DFT results

Q: What does r2SCAN+rVV10 give for a free-standing (110) film of 8 cation layers cut from polar orthorhombic (Pca21) ZrO2 (polar axis c, with 1 NH3 taken up on each face per 37 Å² cell) (remark: not checked against measurements)?
A: The mean cation–anion bond length in cation layer 1 (numbered from the surface, average of the two faces) is 2.102 Å, the mean cation–anion bond length in cation layer 2 (numbered from the surface, average of the two faces) is 2.143 Å, the mean cation–anion bond length in cation layer 3 (numbered from the surface, average of the two faces) is 2.143 Å and the mean cation–anion bond length in cation layer 4 (numbered from the surface, average of the two faces) is 2.147 Å.

Q: What does r2SCAN+rVV10 give for a polar o-phase (Pca21) HfO2 (111) film with 5 layers of metal ions and vacuum on both sides (polar axis ∥ c, H2O adsorbed on both sides (3 per side per 45 Å² cell), the positive side losing 1 H⁺ per cell to the negative side) (remark: not checked against measurements)?
A: The ⟨d_bond⟩ in cation layer 1 from the P+ face is 2.130 Å, the ⟨d_bond⟩ in cation layer 2 from the P+ face is 2.128 Å, the ⟨d_bond⟩ in cation layer 3 from the P+ face is 2.131 Å, the ⟨d_bond⟩ in cation layer 4 from the P+ face is 2.129 Å and the ⟨d_bond⟩ in cation layer 5 from the P+ face is 2.130 Å.

Q: What does r2SCAN+rVV10 give for a free-standing (001) film of 4 cation layers cut from antipolar orthorhombic (Pbca) Hf0.5Zr0.5O2 (indexed on a 10.0 × 5.2 × 5.1 Å cell, Hf and Zr in alternate planes, bare) (remark: not checked against measurements)?
A: The mean cation–anion bond length in cation layer 1 (numbered from the surface, average of the two faces) is 2.058 Å and the mean cation–anion bond length in cation layer 2 (numbered from the surface, average of the two faces) is 2.138 Å.

Q: What does r2SCAN+rVV10 give for a freestanding (100)-oriented rutile TiO2 (P42/mnm) film 6 cation layers thick (relaxed in-plane lattice parameters, as-cut surface areas, clean surfaces) (remark: not checked against measurements)?
A: The mean cation–anion bond length in cation layer 1 (numbered from the surface, average of the two faces) is 1.880 Å, the mean cation–anion bond length in cation layer 2 (numbered from the surface, average of the two faces) is 1.936 Å and the mean cation–anion bond length in cation layer 3 (numbered from the surface, average of the two faces) is 1.947 Å.

Q: What does r2SCAN+rVV10 give for free-standing Al2O3(001) (θ parent phase, C2/m, thickness of 6 cation layers) (indexed on a 11.8 × 2.9 × 5.6 Å cell, 2×1 cell, with 1 × (O replaced by 2 F) on each face per 34 Å² cell) (remark: not checked against measurements)?
A: The mean cation–anion bond length in cation layer 1 (numbered from the surface, average of the two faces) is 1.848 Å, the mean cation–anion bond length in cation layer 2 (numbered from the surface, average of the two faces) is 1.849 Å and the mean cation–anion bond length in cation layer 3 (numbered from the surface, average of the two faces) is 1.850 Å.

Q: What does r2SCAN+rVV10 give for an unsupported (0001) nanosheet of 5 cation layers taken from the wurtzite polymorph of ZnO (P6_3mc) (bare, faces named by its polarization as cut) (remark: not checked against measurements; the film left that phase as it relaxed, and what it became depends on the search)?
A: The ⟨d_bond⟩ in cation layer 1 from the P+ face is 1.873 Å, the ⟨d_bond⟩ in cation layer 2 from the P+ face is 1.874 Å, the ⟨d_bond⟩ in cation layer 3 from the P+ face is 1.875 Å, the ⟨d_bond⟩ in cation layer 4 from the P+ face is 1.874 Å and the ⟨d_bond⟩ in cation layer 5 from the P+ face is 1.873 Å.

Q: What does r2SCAN+rVV10 give for a free-standing (100) film of 5 cation layers cut from rock salt (Fm-3m) GaN (bare) (remark: not checked against measurements)?
A: The mean cation–anion bond length in cation layer 1 (numbered from the surface, average of the two faces) is 2.100 Å, the mean cation–anion bond length in cation layer 2 (numbered from the surface, average of the two faces) is 2.110 Å and the mean cation–anion bond length in cation layer 3 (numbered from the surface, average of the two faces) is 2.107 Å.

Q: What does r2SCAN+rVV10 give for an unsupported (10-10) nanosheet of 8 cation layers taken from the wurtzite polymorph of AlN (P6_3mc) (pristine surface) (remark: not checked against measurements)?
A: The mean cation–anion bond length in cation layer 1 (numbered from the surface, average of the two faces) is 1.840 Å, the mean cation–anion bond length in cation layer 2 (numbered from the surface, average of the two faces) is 1.888 Å, the mean cation–anion bond length in cation layer 3 (numbered from the surface, average of the two faces) is 1.888 Å and the mean cation–anion bond length in cation layer 4 (numbered from the surface, average of the two faces) is 1.888 Å.

Task: estimate the r2SCAN+rVV10 result for a free-standing α-PbO2-type (Pbcn) SnO2(100) slab with 6 cation layers (Miller indices referred to a 4.7 × 5.7 × 5.2 Å cell, 2 HF adsorbed per 30 Å² surface cell on each side) (remark: not checked against measurements).
Answer: mean cation–anion bond length in cation layer 1 (numbered from the surface, average of the two faces) 2.042 Å, mean cation–anion bond length in cation layer 2 (numbered from the surface, average of the two faces) 2.063 Å and mean cation–anion bond length in cation layer 3 (numbered from the surface, average of the two faces) 2.064 Å